First-principles data

compound & symmetry & case & functional & ionization energy [eV] \\
\hline
cesium tribromocuprate(II) & I4/mmm & (100) slab, film thickness 11.0 Å & r2SCAN & 6.02 \\